DFT results

We ran DFT (PBEsol) on HfRh4Cu2Si in P4/mmm and found that its bulk modulus K is 228 GPa.
We ran DFT (PBEsol) on YCoZn4 in F-43m (at 2.5 GPa) and found that its average volume per atom is 14.6 Å³/atom.